Computed values

compound & case & theory & remark & Hf 4f7/2 core ionization energy (relative to the vacuum level of the surface with no adsorbate, calibrated using one experimental peak) [eV] \\
\hline
bare, unpassivated (001) surface of the monoclinic polymorph of HfO₂ & surface Hf atom (bonded to 4 O, and to N of the adsorbate; 0.6 Å below the adsorbate-free surface's top heavy atom) beside intact adsorbed SiMe3(NMe2), surface coverage 0.95 nm⁻² & PBEsol ΔSCF on r2SCAN+rVV10 geometries & its lab check passed, but had no case like this; the surface is metastable, as it has a lower form; its calibration, in a metal, may not carry over; a bond of the surface opens; less sure for a transition metal in a compound & 21.80 \\